{"compound": "SiO2 on Si3N4 (model 2)", "system": "Si atom (bonded to 4 O at 1.61 to 1.64 Å; 0.3 Å into the amorphous Si3N4 from the interface) in a stack", "method": "r2SCAN ΔSCF on HSE06 geometries", "remark": "atoms' shifts narrowly missed their lab check; one small model of the interface; the frozen core made Si's shifts 12% too large in test molecules", "silicon 2p binding energy minus its average over the interior of the amorphous Si₃N₄ layer [eV]": 1.66}
{"compound": "Si(001)–SiO₂ interface model 2", "system": "Si atom (bonded to 1 H at 1.71 Å and 4 Si at 2.33 to 2.51 Å; bonded to the added H; 8.1 Å into the Si from the interface) at interstitial H (charge -1; 9.1 Å into the Si from the interface) in a stack", "method": "PBEsol ΔSCF on HSE06 geometries", "remark": "atoms' shifts narrowly missed their lab check; one small model of the interface; the frozen core made Si's shifts 12% too large in test molecules", "Si 2p binding energy shift with respect to the same atom without the defect [eV]": -0.42, "initial-state component of the Si 2p CLS vs. the same atom in the defect-free cell [eV]": -0.43, "screening part of the defect-induced Si 2p core-level shift (same atom, with vs. without the defect) [eV]": 0.01}